{"compound": "Ta2W2S7Se", "space_group": "Cm", "method": "r2SCAN+D3(BJ)", "cell length a [Å]": 15.50, "unit cell dimension b [Å]": 3.259, "lattice constant c [Å]": 11.30}
{"compound": "Ge1 Se1 Sn1 Te1", "space_group": "P3m1, trigonal", "system": "substitutional phosphorus on the selenium site (P_Se) (site 2 of 3), 1 in every 9 substituted", "method": "r2SCAN", "cell length a [Å]": 4.213, "lattice constant c [Å]": 21.63, "mean distance between the dopant and its 6 nearest neighbours [Å]": 2.732, "volumetric strain based on volume per atom [%]": -1.316}
{"compound": "Mg2ScZn", "space_group": "F-43m", "method": "r2SCAN", "cell length a [Å]": 6.792}
{"compound": "Al1 B1 Ga1 Sb3", "space_group": "Cm, monoclinic", "method": "r2SCAN", "cell length a [Å]": 7.161, "unit cell dimension b [Å]": 12.41, "lattice constant c [Å]": 7.211, "calculated density [g/cc]": 5.195, "mean nearest-neighbour (NN) spacing [Å]": 2.441, "angle β between the conventional lattice vectors a and c [degrees]": 109.4}